First-principles data

r²SCAN+rVV10 run on O-vacancy defect near the SiO2–4H-SiC(11-20) interface, 0.0 Å into the amorphous SiO2 from interface 1, total charge 0, reaction: Si-Si + H2 → Si-H + H-Si (remark: one path at one site in one model; may include a change elsewhere in the stack; the reactants have a lower arrangement; not checked against measurements) finished: forward barrier height = 1.80 eV, reaction energy = 0.02 eV
DFT (r2SCAN) run on O vacancy near the SiO2/Si(001) interface (model 2), 0.3 Å into the amorphous SiO2 from interface 1, total charge 0, reaction: Si-Si + H2O → Si-OH + H-Si (remark: one path at one site in one model; the bonds that change differ from those named; not checked against measurements) finished: forward barrier height = 0.21 eV, reverse barrier = 1.85 eV, reaction energy = -1.64 eV